## intermetallic Ta3TiRu4 [Im-3m]
r2SCAN results
remark: doubtful: the cell and its end members may not have kept one structure
alloy formation enthalpy from the Pm-3m parent compounds TiRu and TaRu: -11.60 meV/atom